AlH2Cp adsorbed on Al/Co-terminated CoAl(110) by r²SCAN+rVV10//rev-vdW-DF2 (remark: the same calculation in rev-vdW-DF2 missed its lab check; the slab's lower magnetic state isn't used) -> formation energy (against AlH2Cp(g)) -4.54 eV, formation energy (against Al(s), CH4(g) and H2(g)) 2.87 eV
Al4Ca (I4/mmm), substitutional Ca on the Al sublattice paired with a single Al vacancy by r²SCAN (remark: not checked against measurements) -> migration volume (in the basal plane) 13.8 Å³, Vineyard attempt frequency (in the basal plane) 0.79 THz, magnitude of the saddle's imaginary frequency (in the basal plane) 1.9 THz
O2* → 2 O* on O-precovered Rh(111) (11.9 O/nm²), 1.01 nm² cell by optB88-vdW//rev-vdW-DF2 (remark: the same calculation in rev-vdW-DF2 missed its lab check on clean surfaces' barriers) -> activation barrier from the adsorbed reactant 0.37 eV, reverse activation barrier from the separately adsorbed products 1.82 eV, energy of the transition state less that on the clean surface, both relative to the gas 1.68 eV
clean Ru(0001) surface, reaction C4H9S* → C4H8 + SH* at a full inhibitor layer of butanethiol (bound by BuSH → C4H9S* + ½ H2; 5.7 per nm²), 1.57 nm² cell by transition-state theory on rev-vdW-DF2//r²SCAN+rVV10 (remark: r2SCAN+rVV10 missed its lab check on layers' densities and losses; a lower path may exist; the product isn't quite the equation's; with estimated vibrations) -> log10 of the reverse rate constant in s⁻¹ (250 °C) 3.6
4H-SiC, Va_Si, 4H polytype, charge -2, spin 1, on the quasi-cubic site of Si, about Cs symmetry, nucleus: Si with 4 C at 1.82 to 1.90 Å, 4.89 Å from the atom with the most spin, mean of 2 alike by HSE06 (remark: not fully relaxed; the isotropic part lacks core polarization) -> principal ²⁹Si hyperfine value (smallest in size) 10.6 MHz, principal ²⁹Si hyperfine value (middle in size) 11.2 MHz, principal ²⁹Si hyperfine value (largest in size) 11.7 MHz
polar Pca2₁ ZrO2 containing Sc on 6.25% of cation sites together with compensating O-site vacancies on 1.56% of O sites, (001) film at -2% biaxial strain, one quasi-random Zr30Sc2O63 cell, uniform polarization reversal through the tetragonal structure by LDA (remark: not checked against measurements) -> switching barrier 23.3 meV per formula unit, energy of the reversed state relative to the start, with the dopants left in place 4.5 meV per formula unit, spontaneous polarization (half the charge switched along c) 56.6 μC/cm²
clean (110) surface of GaAs, Mo atom (in ClMoO2; bonded to 2 O and Cl, and to As of the surface) of the adsorbed product of the step MoO2Cl2 → MoO2Cl* + Cl*, coverage 0.74 per nm² by r²SCAN+rVV10 (remark: the product may have lower forms) -> bond length Mo-O 1.73 Å, bond length Mo-Cl 2.23 Å, bond length Mo-As (to the surface) 2.46 Å, height above the adsorbate-free surface's top heavy atom 1.2 Å
cyclo-C(CH2CH3)CH2CH2CH2CH adsorbed on the Ni/Si-terminated NiSi(111) surface by rev-vdW-DF2 -> zero-point energy change on adsorption 0.02 eV, net Bader charge on the adsorbate -1.13 e, work function change on adsorption (one adsorbate per 1.16 nm²) -0.56 eV, highest harmonic wavenumber of the adsorbate 3010 cm-1